Simulation summary

## Ti3N4 (Pnma)
hybrid DFT (HSE06) results
formation energy: -1.49 eV per atom

## Cd₂Ca₃As₄ (No. 12)
PET-OMat-S (machine-learned potential) results
formation energy: -0.77 eV per atom

## SnInAu (No. 186)
PET-OMAD-S (machine-learned potential) results
formation energy: -0.15 eV per atom

## YIn₂Sc₃N₆ (No. 10)
PET-OMAD-S (machine-learned potential) results
formation energy: -1.25 eV per atom

## Ti₂TaSi₃C₆ (No. 156)
vdW-DF2 results
remark: doubtful: it includes the strain energy of another functional's geometry
formation energy: -0.20 eV per atom

## Fe₂Pt₅Ni (No. 139)
BEEF-vdW results
formation energy: -0.19 eV per atom

## Ba2ZrTaO6 (P4/mmm)
rMS-RPBEl results
remark: doubtful: it includes the strain energy of another functional's geometry
formation energy: -2.93 eV per atom

## HfCu₂BaS₄ (No. 23)
DFT (r2SCAN) results
formation energy: -1.36 eV per atom

## NiNbGe (No. 186)
r2SCAN+rVV10 results
formation energy: -0.46 eV per atom

## WMo₅Nb₄Ta₂ (No. 8)
SevenNet-l3i5 (machine-learned potential) results
formation energy: -0.10 eV per atom

## SnZnCuIr (No. 119)
DFT (LDA) results
formation energy: -0.08 eV per atom

## AlNi₂Ca (No. 166)
DFT (r2SCAN) results
formation energy: -0.36 eV per atom

## HfTi4MoN6 (P4/mmm)
mBEEF results
remark: doubtful: it includes the strain energy of another functional's geometry
formation energy: -1.51 eV per atom

## ordered In₀.₅Al₀.₅P₀.₅Sb₀.₅ (No. 160)
SG4 results
formation energy: -0.07 eV per atom

## ordered KBeP₀.₅As₀.₅ (No. 187)
DFT-PBEsol results
formation energy: -0.40 eV per atom

## half-Heusler SnPtSc
MS-PBEl results
formation energy: -1.09 eV per atom

## IrY (No. 194)
DFT (r2SCAN) results
formation energy: -0.84 eV per atom
measured: IrY (phase not stated): formation enthalpy -132 kJ/mol (298 K, high temperature calorimetry)

## RbCuTe (P-6m2)
RPA@r2SCAN results
formation energy: -0.74 eV per atom

## Pt₂Mg (No. 189)
r2SCAN+SOC results
formation energy: -0.58 eV per atom

## antiperovskite InLa₃O
DFT (r2SCAN) results
formation energy: -1.60 eV per atom

## GaCd₂LiS₄ (No. 121)
SCAN results
remark: doubtful: it includes the strain energy of another functional's geometry
formation energy: -1.00 eV per atom

## ordered PtSi₀.₂₅Ge₀.₇₅ (No. 6)
DFT (r2SCAN) results
formation energy: -0.52 eV per atom

## Cd₃PBr₂Cl (No. 6)
DFT (r2SCAN) results
formation energy: -0.84 eV per atom

## SnCoMnTi (No. 216)
r2SCAN-L results
formation energy: -0.22 eV per atom